Calculated properties

formula	method	shortest bond from adsorbate Ti to surface Ti [angstrom]	shortest interfacial Ti–Al bond, adsorbate Ti to surface Al [angstrom]	shortest interfacial Cl–Al bond, adsorbate Cl to surface Al [angstrom]	d_max(Ti-Cl) within the adsorbate [angstrom]
TiCl3 on the Al-terminated (110) surface of Al3Ti	rev-vdW-DF2	2.67	2.89	2.37	2.44